Simulation summary

Sr₂Ni₃F₁₂ in R-3, no. 148 by r²SCAN+U → ΔHf -2.80 eV/atom
Cs₂NiAlO₄ in F-43m, no. 216 by the learned potential PET-OMATPES, at its own relaxed structure and not DFT's → volume after relaxation with a machine learning potential 17.71 A^3/atom, MLFF-predicted E_form after MLFF relaxation -1.925 eV/atom, ML-potential decomposition energy (negative if stable, all structures relaxed with the same potential) 131 meV/atom